Calculated properties

Formula & Symmetry & Case & Functional & Remark & D(E) averaged from about 0.2 eV below to about 0.2 eV above E$_{F}$ [states/eV per atom] \\
\hline
(110) Nb$_{3}$IrPt$_{2}$ surface & P4/mmm & 7.9 Å thick layer & HISS & - & 0.709 \\
Ti$_{5}$In$_{2}$Sb & I4/mmm & - & r2SCAN & - & 0.804 \\
Hf$_{3}$ZrSeTe$_{7}$ & Cm & free-standing 2D crystal, 1-layer & rVV10 & - & 0.229 \\
(110) Mg$_{2}$Rh surface & I4/mmm & 11.2 Å thick layer & WC & doubtful & 0.466 \\